First-principles data

Q: What does r²SCAN give for CoGeAs (space group #14) (remark: the magnetic order is undecided)?
A: The net magnetic moment μ is 0.00 μB per atom.

Task: estimate the HSE06 result for InGaAs2 (space group I-42d).
Answer: ΔH_f -0.39 eV/atom

Q: What does r²SCAN give for the (110) surface of MgAl2O4 spinel (space group Fd-3m)?
A: The surface energy γ is 2.08 J/m².
Experimentally, MgAl2O4 (spinel, Fd-3m) has a mean surface energy of 1.8 J/m² (surface enthalpy, average over faces, derived indirectly, oxide melt solution calorimetry).

Task: estimate the r²SCAN result for AgCu₃O₄ (space group #47) (remark: the magnetic order is undecided).
Answer: net magnetic moment μ 0.00 μB per atom

Q: What does HSE06+D3 give for Cs₄Zn₃As₂S₂ (space group #12)?
A: The ΔH_f is -0.86 eV/atom.

Task: estimate the r²SCAN result for the (001) ZrIn₂ surface (space group #141) (slab: large).
Answer: adsorption energy E_ads of H at the r2SCAN level 0.05 eV, adsorption energy E_ads of N at the r2SCAN level -1.02 eV and E_ads(H) − E_ads(N) (r2SCAN) 1.07 eV

Task: estimate the r2SCAN+rVV10 result for La3AlBr3 (space group I4132).
Answer: net magnetic moment μ 0.00 μB per atom

Task: estimate the r²SCAN result for SrHfN₂ (space group #129).
Answer: bulk modulus B 122 GPa

Task: estimate the r²SCAN result for AlB₄ (space group #62).
Answer: density 2.70 g/cc, decomposition energy ΔE_d (compound minus competing phases) 151 meV per atom, atomization energy per atom 5.57 eV/atom and DOS(E_F) 0.16 per eV per atom

Q: What does HSEsol give for ZnV2O6 (space group C2/m)?
A: The net magnetic moment μ is 0.00 μB per atom.

Task: estimate the r²SCAN result for Al₂TeO₆ (space group #62).
Answer: density 4.90 g/cc, decomposition energy ΔE_d (compound minus competing phases) 89 meV per atom and atomization energy per atom 5.24 eV/atom

Q: What does r²SCAN give for RuIrSiP (space group #14)?
A: The bulk modulus B is 231 GPa.